DFT results

At the DFT-r2SCAN level, a neutral vacant chromium site (Va_Cr) in tetragonal TiCrAl6 in P4/mmm, No. 123 (32-atom host supercell) shows a density of states within about 0.4 eV of the Fermi energy of 0.333 states/eV per atom, a DOS spin polarization near EF of -20.59 %, a total magnetization of the cell of 4.973 Bohr magnetons and a largest single-site spin moment (m_max) of 2.706 Bohr magnetons.
At the DFT-PBEsol level, a slab model of the (11-20) surface of Pt2Zn4AlSi (about 10 Å thick, orientation given in the ordered crystal's axes, with nickel in place of the outermost platinum) shows a computed energy gap of 0.00 eV.
According to AM05, rhombohedral La6IrCoPt2 in R3, No. 146 has a density of states within about 0.4 eV of the Fermi energy of 0.777 states/eV per atom.
At the DFT-HSE06 level, CoFCl in P21/m shows a computed energy gap of 4.37 eV.
At the DSH level, a neutral vacant magnesium site (Va_Mg) (site 1 of 2) in monoclinic Mg3ZnO4 in C2/c, No. 15 (32-atom host supercell) shows a total magnetization of the cell of 2 Bohr magnetons.
At the MS1 level, monoclinic WMoS2Se2 in P2/m, No. 10 (remark: doubtful: it includes the strain energy of another functional's geometry) shows an enthalpy of formation of -0.66 eV/atom.
According to r2SCAN+rVV10, a neutral vacant zinc site (Va_Zn) (next to 5 Cu and 3 Ni) in trigonal NiCu2Zn3 in P-3m1, No. 164 (36 atoms per supercell, pure elements as reference) (remark: doubtful) has a ΔEf of 1.70 eV.
At the vdW-DF-cx level, a neutral Ag vacancy (site 1 of 2) in MgAg6Bi in P-6m2 (24-atom cell, from the pure elements) (remark: doubtful: it includes the strain energy of another functional's geometry) shows a ΔEf of 0.66 eV.
According to DFT-r2SCAN, an indium-on-germanium substitution (In_Ge) in a sheet of germanium monosulfide (1/16 substitution) has a total magnetization of the cell of 1 Bohr magnetons and a largest single-site spin moment (m_max) of 0.215 Bohr magnetons.
At the rev-vdW-DF2 level, a two-dimensional crystal of WMoTe2SSe (remark: doubtful) shows an ionization potential of 5.27 eV.
According to SOGGA11, a mercury-on-gold substitution (Hg_Au) in cubic AuZnGe in F-43m, No. 216 (1/8 substitution) has a density of states within about 0.4 eV of the Fermi energy of 0.271 states/eV per atom.
According to SCAN+rVV10, the (100) surface plane of monoclinic Mn2Fe3Ni2 in C2/m, No. 12 (t_film = 14.8 Å) (remark: not the ground state) has a density of states within about 0.2 eV of the Fermi energy of 0.892 states/eV per atom, a DOS spin polarization near EF of -25.79 % and a largest single-site spin moment (m_max) of 3.301 Bohr magnetons.
According to DFT-HSE06, Bi substituting for Re in a sheet of ReOF2 (1 in 8) (remark: doubtful) has an electron affinity χ of 6.37 eV.
According to DFT-r2SCAN, the (100) surface plane of orthorhombic K2MgH3F in Immm, No. 71 (t_film = 9.9 Å) has an ionization potential of 4.36 eV.
According to DFT-PBEsol, the (110) surface plane of tetragonal Ca2PtAu in P4/mmm, No. 123 (t_film = 9.9 Å) (remark: doubtful) has a density of states within about 0.2 eV of the Fermi energy of 0.473 states/eV per atom.
According to DFT-HSE06, Ti substituting for Si in A15 Mo3Si in Pm-3n (1 in 8) has a density of states within about 0.4 eV of the Fermi energy of 0.409 states/eV per atom.